First-principles data

crystal & space group & case & functional & remark & result \\
\hline
Ti at the (11-24)[1-100] symmetric tilt grain boundary of hcp Ru & - & one solute atom per 0.65 nm² & DFT (PBEsol) & only its sign in r2SCAN was checked against measurements & Rice-Wang change in work of separation per solute atom, solute at its most stable site on either fracture surface (negative if embrittling) -0.61 eV \\
gaseous CoCp(C2H4) & - & name: (cyclopentadienyl)(ethylene)cobalt & ωB97M-V//ωB97X-D3(BJ) & not checked against measurements; spin-contaminated & VEA 0.08 eV \\
3C-silicon carbide & F-43m & Sn atom occupying a Si lattice site (SnSi), neutral & r2SCAN + T-matrix & not checked against measurements & phonon frequency at the scattering resonance 4.7 THz \\
gas-phase dissociation Zr(OMe)4 → Zr(OMe)3 + OCH3 & - & - & B2GP-PLYP-D3(BJ)//ωB97X-D3(BJ) & not checked against measurements & bond dissociation energy D_0 4.91 eV \\
CH2NH2 on the mixed aluminum/iridium-terminated IrAl (110) surface & - & - & optB88-vdW//rev-vdW-DF2 & the same calculation in rev-vdW-DF2 missed its lab check & formation energy relative to CH4(g), NH3(g) and H2(g) 0.35 eV \\
N-doped 3C-SiC (F-43m) with 3.12% of the Si sites substituted (1.5×10²¹ cm⁻³) & - & periodic array of neutral dopants, at the undoped r2SCAN lattice, site symmetry 3m, no spin-orbit coupling & r2SCAN meta-GGA & not checked against measurements; the valence band edge is ill-defined & calculated mean energy of the majority-spin N p level in the gap (above the valence band edge) 1.00 eV; calculated bottom of the majority-spin N p level in the gap (above the valence band edge) 0.79 eV; calculated top of the majority-spin N p level in the gap (above the valence band edge) 1.13 eV; electron filling of the majority-spin nitrogen p level in the bandgap 100 %; share on N of the majority-spin N p level in the gap 36 % \\
HMe-amd adsorbed on Co/Si-terminated CoSi(100) & - & HMe-amd: N,N'-dimethylacetamidine & RPBE//rev-vdW-DF2 & the same calculation in rev-vdW-DF2 missed its lab check & E_ads (negative if bound) -0.38 eV; formation energy relative to CH4(g), NH3(g) and H2(g) 4.94 eV \\
second reaction intermediate (IM2) in the aqueous-phase Si–N scission of the SiCN model cluster Si(NH2)3-N(CH3)SiH3 by HF & - & 3 further explicit waters, etchant at 1 mol/L, associative path; at this point: adduct & ωB97M-V/SMD//B3LYP-D4 & - & WBI of the Si–N bond to the leaving group 0.54; intrinsic atomic orbital partial charge on the central silicon atom 1.76 e; intrinsic atomic orbital (IAO) charge of the departing nitrogen -0.84 e; bond order (Wiberg) of the new Si–F linkage 0.47 \\
OH/H-terminated Si(100)-(2×1) (one of each per dimer, all OH on the same side of the dimer row) & - & F atom (bonded to Hf; one of 4 alike) of intact adsorbed HfF4, coverage 0.85 per nm² & r2SCAN ΔSCF on r2SCAN+rVV10 geometries & its lab check passed, but had no case like this & F 1s core-level binding energy (CLBE, from the surface's pre-adsorption vacuum level, aligned to one measured peak) 689.41 eV \\
AlH2I(ads) → AlHI(ads) + H(ads) on Al-terminated Al3Ta(110) & - & - & rev-vdW-DF2 & this method puts whole depositions too far uphill & reaction energy relative to isolated adsorbed species, without coadsorbate interactions 0.71 eV \\
non-crystalline SiBCN with 8 atom % H (represented by Si28B24N54C8H10) & - & one CH4 molecule & transition-state theory on r2SCAN on r2SCAN+rVV10 geometries & not checked against measurements; the glass is a bond-switching model; for the intact gas, which may also react with the glass; uncertain by an order of magnitude or more; a real film may be far more permeable & base-10 logarithm of the dilute-gas permeability P in mol/(m s Pa) at 200 °C, median across 5 cells -41.0; base-10 logarithm of the dilute-gas permeability P in mol/(m s Pa) at 400 °C, median across 5 cells -33.4 \\
(0001)-oriented α-Al2O3 with its surface hydroxylated to 15.3 bridging OH per nm² & - & Si atom (bonded to 4 F, and to O of the surface) of intact adsorbed SiF4, coverage 0.73 per nm² & HSE06 ΔSCF on r2SCAN+rVV10 geometries & not checked against measurements; a bond of the surface opens & Si 2p3/2 core-level shift with respect to Si bound to 4 F atoms in gaseous SiF4 -3.57 eV \\